Computed values

Task: estimate the DFT (r2SCAN) result for Sc2Cu2In in P4/mbm.
Answer: volume per atom 17.9 Å³/atom

Task: estimate the DFT (r2SCAN) result for Y3RuO6 in R-3.
Answer: phonon mean free path at 50% cumulative lattice thermal conductivity at room temperature (BTE, r2SCAN) 71.8 nm, 4-phonon to total scattering rate ratio for heat-carrying modes (phonon BTE, r2SCAN, 300 K) 3.2 % and relative increase in r²SCAN κ_lat at room temperature on removing phonon-isotope scattering 0.2 %